| formula | symmetry | method | result |
|---|---|---|---|
| AlInP2 | P-4m2, tetragonal | DFT (r2SCAN) | density 3.68 g/cm³; energy above competing phases 14 meV/atom; cohesive energy 3.74 eV/atom |
| Ca2CuGa3 | Cm | DFT (r2SCAN) | density 4.83 g/cm³; energy above competing phases -2 meV/atom; cohesive energy 3.26 eV/atom; states at Fermi level 0.48 per eV per atom |
| I-phase copper(I) tetrathiomolybdate | - | r2SCAN+D4 | density 3.99 g/cm³; energy above competing phases 59 meV/atom |
| AgCa7Ce8H48Re8 | F-43m, cubic | DFT (r2SCAN) | density 6.46 g/cm³; energy above competing phases 2 meV/atom; cohesive energy 3.64 eV/atom |
| HgCdTe2 | P-4m2 | r2SCAN+rVV10 | density 6.80 g/cm³; energy above competing phases 5 meV/atom; cohesive energy 2.10 eV/atom |
| AgCsS3Te | P213, cubic | r2SCAN+rVV10 | density 3.92 g/cm³; energy above competing phases 43 meV/atom; cohesive energy 3.10 eV/atom |
| LaNi2Si | R-3m | DFT (r2SCAN) | density 6.81 g/cm³; energy above competing phases -14 meV/atom; cohesive energy 5.13 eV/atom; states at Fermi level 0.56 per eV per atom |
| HfN2Zn | P3m1, trigonal | DFT (r2SCAN) | density 9.37 g/cm³; energy above competing phases -69 meV/atom; cohesive energy 5.53 eV/atom |
| UReB4 | Pbam | r2SCAN+rVV10 | density 12.62 g/cm³; energy above competing phases -10 meV/atom; cohesive energy 7.11 eV/atom; states at Fermi level 0.36 per eV per atom |
| TaRu2 | Pnma | DFT (r2SCAN) | density 14.11 g/cm³; energy above competing phases 41 meV/atom; cohesive energy 7.17 eV/atom; states at Fermi level 0.62 per eV per atom |
| Al4Ca12Fe3O48Si4YZr8 | C2, monoclinic | r2SCAN+U | density 4.07 g/cm³; energy above competing phases 15 meV/atom |
| IrO9V3 | C2/c, monoclinic | r2SCAN+U | density 4.07 g/cm³; energy above competing phases 17 meV/atom |